Computed values

Crystal & System & Functional & Remark & Result \\
\hline
hcp Ru(0001) / fluorite PtAl2(110) junction & layers bottom-up, 15:4 surface cells, max. strain 1.5%, close-packed directions parallel & PBEsol + Landauer transport & the same calculation in r2SCAN missed its lab check on sharp joins of pure metals; an idealized interface; a lower structure may exist & area-normalized resistance 1.58 fΩ m²; average probability that an electron coming from the lower Ru is reflected 75.2 %; mean R for electrons entering the interface from the upper PtAl2 55.1 %; ballistic Landauer conductance per unit area 0.4114 ×10¹⁵ S/m² \\
3C-silicon carbide & molybdenum atom occupying a carbon lattice site, off-centre Mo configuration, q = +2, n_def = 1 × 10^20 cm^-3, phonon–electron scattering omitted & r2SCAN + T-matrix and Boltzmann transport & this method missed its lab check on dopants that give free carriers; the defect's scattering is probably a little low; may not be converged in the phonon mesh & κph at T = 200 K 211 W m-1 K-1; κph at T = 400 K 133 W m-1 K-1; κph at T = 600 K 100 W m-1 K-1 \\